Simulation summary

* NbH3F2 + BH3 → NbH4F + BH2F (gas-phase ligand exchange): ωB97X-D3(BJ) bond length r(Nb–F) (reactant 1, reacting bond) 1.85 Å, Mayer bond order of the reacting Nb-F bond in the first reactant 0.96, Hirshfeld atomic charge on niobium in reactant 1 0.81 e, bond distance d(B–H) (reactant 2, reacting bond) 1.20 Å, Mayer bond order in reactant 2 of the B–H bond involved in the reaction 0.98, Hirshfeld charge on B in the second reactant 0.18 e